First-principles data

Calculations on substitutional hydrogen on an oxygen site (H_O) in amorphous Ga<sub>2</sub>O<sub>3</sub> (averaged over sites) with r2SCAN + transition-state theory (remark: a learned potential made the glass; not checked against measurements) yield a lg(k/s⁻¹) for the lowest-barrier H jump from metal to metal at 100 °C in charge state +1 of -8.1, a lg(k/s⁻¹) for the lowest-barrier H jump from metal to metal at 250 °C in charge state +1 of -1.9 and a lg(k/s⁻¹) for the lowest-barrier H jump from metal to metal at 400 °C in charge state +1 of 1.5.
With LAK, we obtain for Al<sub>2</sub>Zn<sub>2</sub>Ca (space group I4/mmm, No. 139) (at the r2SCAN equilibrium geometry) a product of bulk resistivity and electron mean free path for current along a, with constant mean free path of 11.3 ×10⁻¹⁶ Ω m², a ρλ along the c axis at constant λ of 12.6 ×10⁻¹⁶ Ω m² and a ρλ (constant λ, from direction-averaged σ) of 11.7 ×10⁻¹⁶ Ω m².
Calculations on near-interface oxygen vacancy in a-Al<sub>2</sub>O<sub>3</sub>/a-InGaZn<sub>4</sub>O<sub>7</sub> (a-Al<sub>2</sub>O<sub>3</sub> side, 4.1 Å from interface 1, site with 3 Al nearest neighbors) with HSE06 hybrid DFT (remark: one site in one model; shallow levels aren't counted; the defect moves or rebonds away from this site; a lower structure may be missing) yield a stable charge q between the valence and conduction band edges of a-InGaZn<sub>4</sub>O<sub>7</sub> of 2 e.
With r2SCAN meta-GGA, we obtain for the Σ29 (520)[001] symmetric tilt grain boundary in fluorite CoSi2 a d<sub>min</sub>(Co-Co) of 2.30 Å, a minimum Co-Si internuclear distance of 2.17 Å and a d<sub>min</sub>(Si-Si) of 2.33 Å.
Calculations on MoO2Cl2 adsorbed on Si0.5Ge0.5(100)-(2×1), with one Cl on each dimer atom (coverage 0.82 per nm², reacted: MoO2Cl3 (with Cl from the surface, on Si)) with HSE06-D3//r2SCAN+rVV10 (remark: not checked against measurements; one random arrangement of the alloy; other products may be lower) yield a reactive adsorption energy from the gas (negative if exothermic) of -0.67 eV.
With ωB97M-V//ωB97X-D3(BJ), we obtain for gaseous FeI2(CO)2 (name: dicarbonyldiiodoiron) (remark: a ground state's spin is unsure; spin-contaminated) a ΔE<sub>relax</sub> (cation, neutral geometry → rearranged cation geometry) of -0.30 eV.
With optB88-vdW//rev-vdW-DF2, we obtain for the reaction Ta(CH3)3* → Ta(CH3)2* + CH3* on Si-terminated TaSi2(10-12) (remark: the same calculation in rev-vdW-DF2 missed its lab check; the surface itself rearranges) a transition-state energy relative to the adsorbed reactant of 0.46 eV.
Calculations on the reaction MoH2Cp2(g) + 2 SiH4(g) → MoSi2(s) + 2 CpH(g) + 4 H2(g) with optB88-vdW//rev-vdW-DF2 (remark: this method missed its lab check, putting depositions too far uphill) yield an electronic energy of reaction of -1.21 eV, a reaction Gibbs energy at 200 °C with all gaseous species at partial pressures of 1 bar of -2.99 eV, a reaction Gibbs energy at 300 °C with all gaseous species at partial pressures of 1 bar of -3.36 eV and a reaction Gibbs energy at 400 °C with all gaseous species at partial pressures of 1 bar of -3.72 eV.
With a collision-limit estimate on r2SCAN-D4//PBE0-D3(BJ), we obtain for the gas-phase reaction HfMe(OMe)3 → Hf(OMe)3 + Me (remark: not checked against measurements) a maximum possible log10 k∞ at 200 °C, k∞ in s⁻¹ of -13.1, a maximum possible log10 k∞ at 300 °C, k∞ in s⁻¹ of -7.4 and a maximum possible log10 k∞ at 400 °C, k∞ in s⁻¹ of -3.3.
With r2SCAN+rVV10, we obtain for the reaction N-H* + HfCp(NMe2)3 → N-Hf(NMe2)3* + CpH (HfCp(NMe2)3 = (cyclopentadienyl)tris(dimethylamido)hafnium) on AlN(0001) surface terminated by NH<sub>2</sub> on three quarters of the top Al and by NH<sub>3</sub> on the remaining quarter (1.00 nm² supercell) (remark: other bonds change too; the polar slab has an unscreened field) a d(Hf–N) of the new bond in the product of 2.10 Å.
Calculations on a Zn atom (neighbours O at 1.90, 1.93, 2.10 and 2.19 Å; nearest metal Zn at 2.66 Å; 3.9 Å from the defect) at interstitial H (charge +1; as a hydroxyl; nearest metals Zn at 2.5 Å, In at 2.5 Å, Zn at 2.8 Å, In at 2.8 Å and Zn at 2.8 Å) in In-Ga-Zn oxide (amorphous, 1:3:6 metal atomic ratio) with HSE06 on r2SCAN geometries (remark: such values missed their lab check; a learned potential made the glass) yield a QCC C_Q for Zn-67 of -34.4 MHz and an asymmetry parameter η of the electric field gradient tensor of 0.41.
Calculations on the gas-phase protolysis TaBr5 + HI → TaBr4I + HBr with PW6B95-D3(BJ)//ωB97X-D3(BJ) (remark: the same calculation in ωB97M-V missed its lab check on transition metals' reaction enthalpies) yield a heat of reaction ΔH at 298 K of 8.8 kJ mol⁻¹.